Computed values

## orthorhombic intermetallic CuPt (Pmma)
TM results
volume: 13.3 Å³ per atom

## 1T-hafnium diselenide
HSE06+D3 results
lattice constant a: 3.736 Å
lattice constant c: 6.332 Å
density: 7.300 g/cm³
mean distance to the nearest neighbour: 2.660 Å
shortest distance from Hf to its first shell of neighbours: 2.660 Å
longest distance from Hf to its first shell of neighbours: 2.660 Å
experiment: a = 3.748, c = 6.159 Å (octahedral coordination), density = 7.46 g/cm³

## hexagonal intermetallic BaAu2 (P6/mmm)
GGA-PBEsol results
elastic Debye temperature: 143.8 K

## Ta2Co2AlAs (Ama2)
GGA-PBEsol results
volume: 15.2 Å³ per atom

## monoclinic C4H6 (C2/m), biaxial ε∥ = -0.75%, (001) plane
r2SCAN+D3(BJ) results
density: 1.043 g/cm³
mean distance to the nearest neighbour: 1.115 Å
shortest distance from H to its first shell of neighbours: 1.092 Å
longest distance from H to its first shell of neighbours: 1.093 Å

## Ga2Se2Te (R3m)
rVV10 results
energy of formation: -0.29 eV per atom

## orthorhombic sodium manganese sulfide (Na2MnS2) (Ibam)
GGA-PBEsol results
remark: not the ground state
net moment: 1.00 μB per atom

## trigonal Mo3S4Te2 (P3m1), -3% (0001) biaxial strain, out-of-plane dimension fixed
rev-vdW-DF2 results
energy relative to the unstrained cell: 29.11 meV/atom
mean in-plane stress, positive in tension: -7.341 GPa